Relaxed structures from a DFT study of the etch step *Zr + *OH + HBr(g) → *Zr-Br + H2O(g) (HBr turning OH into H2O; once the site has reacted with 1 HBr) on bare monoclinic ZrO2(-111)

They can include metastable forms and reference structures, such as a clean host or a free molecule. Learned potentials proposed many of the starting structures, and made any amorphous part.

A slab (Br2O71Zr36), relaxed in r2SCAN+rVV10 with the first 36 atoms held:
109
Lattice="11.9703 0 0 -4.9808 11.1149 0 0 0 25" pbc="T T F"
O 8.003 3.232 6
O 2.352 6.937 6
O -3.298 10.642 6
O 10.682 0.442 6.446
O 5.031 4.147 6.446
O -0.619 7.852 6.446
O 4.436 0.532 6.537
O -1.214 4.237 6.537
O 5.106 7.942 6.537
O 8.232 0.659 6.927
Zr 9.528 2.347 6.899
O 2.582 4.364 6.927
Zr 3.877 6.052 6.899
O -3.069 8.069 6.927
Zr -1.773 9.757 6.899
O 1.8 2.027 7.142
O 8.12 5.732 7.142
O 2.47 9.437 7.142
Zr 3.832 2.599 7.155
Zr -1.819 6.304 7.155
Zr 4.501 10.009 7.155
Zr 6.307 0.128 7.431
Zr 0.589 0.353 7.428
Zr 0.657 3.833 7.431
Zr 6.909 4.058 7.428
Zr 6.976 7.538 7.431
Zr 1.258 7.763 7.428
O 5.876 2.143 7.948
O 0.226 5.848 7.948
O 6.546 9.553 7.948
O -0.562 2.257 8.149
O 5.758 5.962 8.149
O 0.108 9.667 8.149
O 8.593 3.098 8.498
O 2.943 6.803 8.498
O -2.708 10.508 8.498
O 3.774 2.966 9.128
O -1.878 6.643 9.137
O 4.444 10.382 9.139
O 6.699 0.211 9.513
O 1.038 3.915 9.518
O 7.365 7.63 9.507
O 0.245 0.318 9.738
O 6.554 4.008 9.736
O 0.918 7.719 9.733
Zr -0.106 5.776 10.047
Zr 6.204 9.488 10.043
Zr 5.555 2.065 10.056
O 4.255 0.464 10.174
O 4.917 7.886 10.176
Zr -0.293 2.31 10.338
O -1.389 4.173 10.267
Zr 6.054 6.002 10.297
Zr 0.397 9.703 10.288
Zr 8.592 3.6 10.52
Zr 2.974 7.325 10.517
Zr -2.674 10.999 10.477
O 9.747 1.732 10.611
O 4.107 5.428 10.633
O -1.563 9.134 10.584
Zr 2.812 3.849 10.734
Zr 8.44 0.145 10.781
Zr -2.859 7.535 10.752
O 1.778 1.883 11.075
O 8.106 5.595 11.059
O 2.459 9.307 11.077
O 7.308 1.985 11.295
O 1.654 5.69 11.289
O -4 9.403 11.288
O 4.494 2.871 11.636
O -1.063 6.691 11.645
O 5.237 10.357 11.661
O 6.106 6.617 12.288
O 0.422 10.208 12.31
O -0.208 2.765 12.448
O -2.364 11.068 12.614
O 8.94 3.655 12.667
O 3.252 7.347 12.651
O 2.463 3.741 12.848
O -3.184 7.479 12.84
O 8.09 0.066 12.881
Zr 1.571 1.745 13.224
O 6.461 3.925 13.256
Zr 7.722 5.555 13.394
Zr 2.028 5.756 13.372
Zr 2.132 9.254 13.376
Zr -3.598 9.473 13.369
Zr 7.706 2.086 13.478
Zr 4.528 3.332 13.606
Zr -1.112 7.044 13.618
Zr 5.22 10.719 13.634
O 0.299 0.195 13.671
O 0.919 7.563 13.699
O 0.099 5.191 13.831
O 5.778 1.584 13.914
Zr -1.354 3.627 13.913
Zr 5.128 7.284 13.889
O 6.478 8.955 13.918
Zr -0.474 10.972 13.92
O 9.76 1.58 14.047
O 3.911 5.363 14.233
O -1.721 9.1 14.246
O 3.328 1.723 14.316
O -2.309 5.542 14.276
O 4.002 9.158 14.341
O 6.609 6.339 14.801
O 1.039 10.088 14.806
Br 0.503 2.697 15.697
Br 8.202 3.345 15.86
